DFT results

AuBi2 in P-3m1; r2SCAN+rVV10; magnetic moment: 0.0 μB per atom
ruarsite (RuAsS); HSE; magnetic moment: 0.0 μB per atom
GaVB2O6 in #148; r²SCAN; magnetic moment: 0.2 μB per atom
Y3LiNaTe2Se3 in #160; r2SCAN+rVV10; magnetic moment: 0.0 μB per atom
barium bismuth antimonide (BaBiSb) in #187; GGA-PBEsol; magnetic moment: 0.0 μB per atom
PtBe2 in Fddd; r²SCAN; magnetic moment: 0.0 μB per atom
NaSiB3 in #62; r²SCAN; magnetic moment: 0.0 μB per atom
MgHg3As16 in P-1; r²SCAN; magnetic moment: 0.0 μB per atom
K-Au compound K2Au in #140; r²SCAN; magnetic moment: 0.0 μB per atom
CdBe5Se6 in P21; HSE; magnetic moment: 0.0 μB per atom
AlSiP3 in Pnma; r2SCAN+rVV10; magnetic moment: 0.0 μB per atom
KB15N15(N3) in Pm; r2SCAN+rVV10; magnetic moment: 0.0 μB per atom